First-principles data

- F impurity at the bcc Mo Σ5 (210)[001] symmetric tilt GB, substitutional at Mo site, 1.13 solute atoms/nm²: LAK + Landauer transport (remark: the same calculation in r2SCAN missed its lab check on pure metals' clean boundaries; may not be converged) impurity-induced excess boundary resistance (resistance × area) -0.072 fΩ m², area-normalized resistance 0.919 fΩ m², electron reflection coefficient R (mean) 51.8 %, Landauer conductance per unit area 0.5629 ×10¹⁵ S/m²